## rock salt GaTe
LDA results
density of states within about 0.2 eV of the Fermi energy: 0.373 states/eV per atom
Fermi-surface average of v_F: 12.11 10⁵ m/s

## SeTi (space group P6₃/mmc)
PBEsol results
remark: without LO-TO splitting
highest Γ-point phonon frequency: 266 cm⁻¹

## Ba₂Cl₆Sr (space group P6̄2m), [11̄00]–[0001] shear strain: +1.5%
r2SCAN results
low-frequency dielectric constant: 9.6

## BaNi₄Si₄Sr₃ (space group I4mm)
PET-OMAD-S (machine-learned potential) results
cell volume per atom: 22.9 Å³ per atom